- Ge<sub>2</sub>Ti<sub>2</sub>Te<sub>5</sub> (P-3m1), +1% [11-20] uniaxial strain: rev-vdW-DF2 mean strain normal to the load axis -0.319 %
- MnBaSb<sub>2</sub> (I4/mmm), -0.75% [110] uniaxial strain: PBE mean strain normal to the load axis 0.186 %
- CdZnS2 (P3m1), +1% uniaxial strain along [0001]: PBEsol mean strain normal to the load axis -0.308 %
- CdHgZnTe3 (P3m1), -0.8% uniaxial strain along [11-20]: PBE mean strain normal to the load axis 0.260 %
- Ge<sub>3</sub>Si<sub>3</sub>N<sub>8</sub> (P-6), +2% [0001] uniaxial strain: PBEsol mean strain normal to the load axis -0.395 %
- FeCo (R-3m), +0.75% [0001] uniaxial strain: PBEsol mean strain normal to the load axis -0.243 %
- Bi<sub>2</sub>Sb<sub>2</sub>Se<sub>3</sub>Te<sub>3</sub> (R3m), +2% [1-100] uniaxial strain: PBE+D3(BJ) mean strain normal to the load axis -0.660 %